amorphous HfO2 with 6.7 OH per nm², reaction O-H* + Hf(NMe2)4 → O-Hf(NMe2)3* + HNMe2 (Hf(NMe2)4 = tetrakis(dimethylamido)hafnium) at a full inhibitor layer of pyrrole (bound by pyrrole + OH* → C4H4N* + H2O; 3.3 per nm²), less one molecule per cell,, 1.19 nm² cell | r2SCAN+rVV10 (remark: one patch of a glass that a learned potential made) | Bader charge of the reacting O atom at the transition state: -1.35 e | Bader charge of the reacting H atom at the transition state: 0.58 e | Bader charge of the reacting Hf atom at the transition state: 2.41 e | Bader charge of the reacting N atom at the transition state: -1.28 e
a-Al2O3 slab with 7.2 surface OH per nm², reaction O-H* + SiCl4 → O-SiCl3* + HCl, 1.11 nm² of surface per supercell | r2SCAN+rVV10 (remark: one patch of a glass that a learned potential made; other bonds change too; the slab has a lower form) | Bader charge of the reacting O atom at the transition state: -1.55 e | Bader charge of the reacting H atom at the transition state: 0.64 e | Bader charge of the reacting Si atom at the transition state: 3.05 e | Bader charge of the reacting Cl atom at the transition state: -0.73 e
methylated amorphous SiO2 as a model for SiOCH, with 2.8 Si–CH3 nm⁻² and 1.4 OH nm⁻², reaction O-H* + SiH3Cl → O-SiH3* + HCl, 1.45 nm² of surface per supercell | r2SCAN+rVV10 (remark: one patch of a glass that a learned potential made; the slab may have a lower form) | Bader charge of the reacting O atom at the transition state: -1.52 e | Bader charge of the reacting H atom at the transition state: 0.65 e | Bader charge of the reacting Si atom at the transition state: 2.88 e | Bader charge of the reacting Cl atom at the transition state: -0.78 e